Calculated properties

Compound, Symmetry, Case, Method, Remark, Substitutional energy [eV]
tetragonal Cu₂CoGeS₄, I4̄2m, "Ga incorporated on the Ge sublattice (Ga_{Ge}), 1 of 4 replaced", r²SCAN+rVV10, not the ground state; doubtful: it includes the strain energy of another functional's geometry, -0.9
beta-MoSi2, P6222, "C substituting for Si, 1 in 18", DFT (PBEsol), -, 3.9
tetragonal MgMoRh₂, P4/mmm, "Ca incorporated on the Mg sublattice (Ca_{Mg}), 1 of 8 replaced", r2SCAN meta-GGA, -, 1.2
MnB, I41/amd, "Ti substituting for Mn, 1 in 16", r²SCAN+rVV10, doubtful: it includes the strain energy of another functional's geometry, -0.3
tetragonal Ti₂SiAs₃, P4̄m2, "Hf incorporated on the Ti sublattice (Hf_{Ti}), 1 of 8 replaced", mBEEF, doubtful: it includes the strain energy of another functional's geometry, -0.2
monoclinic Cd₈S₄SeTe₃, Pm, "As incorporated on the S sublattice (As_{S}) (site 2 of 4), 1 of 8 replaced", DFT (PBEsol), -, 1.8
In2Ga6P7As, R3m, "Sn substituting for Ga (site 5 of 6), 1 in 18", PET-MAD-S 1.6 (machine-learned potential), -, 1.1
trigonal YPdAs, P31m, "Al incorporated on the As sublattice (Al_{As}) (next to 3 Pd and 6 Y), 1 of 9 replaced", r2SCAN meta-GGA, doubtful, 2.3
monoclinic Pb₄Sn₃Se₂Te₅, Cm, "In incorporated on the Pb sublattice (In_{Pb}) (site 4 of 4), 1 of 12 replaced", DFT-LDA, -, 0.3
monoclinic I, C2, "substitutional Cl (Cl_{I}) (site 3 of 4), 1 of 24 replaced", PET-OMat-S+D3(BJ) (machine-learned potential), -, -0.4
hexagonal Zr₅MnSb₃, P6₃/mcm, "Ti incorporated on the Zr sublattice (Ti_{Zr}) (8-fold site), 1 of 20 replaced", r2SCAN meta-GGA, -, 0.5
monoclinic Cs₂In₂As₂O, C2/m, "Te incorporated on the As sublattice (Te_{As}), 1 of 8 replaced", PET-MAD-S 1.6 (machine-learned potential), -, -0.3